Calculated properties

According to PBEsol ΔSCF on r²SCAN+rVV10 geometries, a C atom (in C2H6NSi; bonded to 3 H and N) of the adsorbed product of the step O-SiH(NMe2)2* → O-SiH(NMeCH2)* + HNMe2 (earlier: SiH(NMe2)3 binds at O-H and loses NMe2 as HNMe2) on amorphous SiO2 with 4.1 OH per nm² (coverage 0.69 per nm²) (remark: its lab check passed, but had no case like this; one small patch, and a learned potential made the glass; the surface is metastable, as it has a lower form; the product may have lower forms) has a C 1s core-level binding energy (CLBE, from the surface's pre-adsorption vacuum level, aligned to one measured peak) of 291.33 eV.